Simulation summary

According to DFT-r2SCAN, MgPH in C2, monoclinic has a hydrostatic piezoelectric strain constant of 3.8 pC/N, a minimum principal strain per unit electric field along the polar axis of -0.4 pC/N, a maximum shear piezoelectric coefficient of 4.4 pC/N and a max. thickness-shear k² of 1.0 %.
At the DFT-r2SCAN level, RuYLiH₆ in F4̄3m, cubic shows a hydrostatic piezoelectric strain constant of 0.0 pC/N, a maximum shear piezoelectric coefficient of 6.4 pC/N and a max. thickness-shear k² of 1.6 %.
At the DFT-r2SCAN level, SnAuSm₃S₇ in P6₃, hexagonal shows a hydrostatic piezoelectric strain constant of 17.7 pC/N, a minimum principal strain per unit electric field along the polar axis of -19.2 pC/N, a maximum shear piezoelectric coefficient of 59.0 pC/N and a max. thickness-shear k² of 20.7 %.
At the DFT-r2SCAN level, cadmium hydroxyfluoride in Pmn2₁, orthorhombic shows a hydrostatic piezoelectric strain constant of 1.2 pC/N, a minimum principal strain per unit electric field along the polar axis of -1.7 pC/N, a maximum shear piezoelectric coefficient of 10.3 pC/N and a max. thickness-shear k² of 3.2 %.